Computed values

Compound & Space group & Case & Method & ¹³C Fermi contact term a [MHz] & Axial component b of the carbon-13 hyperfine tensor (A∥ = a + 2b) [MHz] & N↑ − N↓ in the atom's Voronoi cell [electrons] \\
\hline
C & Fd-3m & Tc on C's site, charge 0, spin 1/2, about D2d symmetry, nucleus: C with 3 C at 1.50 to 1.51 Å and 1 Tc at 1.83 Å, 1.83 Å from the atom with the most spin, mean of 4 alike & PBEsol on HSE06 geometries & -10.9 & 0.88 & 0.017 \\
4H-carborundum & - & substitutional Ca on the Si site, 4H polytype, charge -1, spin 1/2, on the quasi-cubic site of Si, about Cs symmetry, nucleus: C with 4 Si at 1.87 to 1.90 Å, 2.73 Å from the atom with the most spin, mean of 2 alike & PBEsol on HSE06 geometries & 9.79 & 6.12 & 0.055 \\